According to GGA-PBEsol, Cu₂ScAlO₄ (P6̄m2) has a unit-cell edge length a of 3.028 Å, a cell length c of 22.73 Å, a mass density of 4.842 g/cm3, an avg. NN distance rNN of 1.880 Å, a shortest Sc–neighbor distance in the first coordination shell of 2.062 Å and a d_max from Sc to its first coordination shell of 2.063 Å.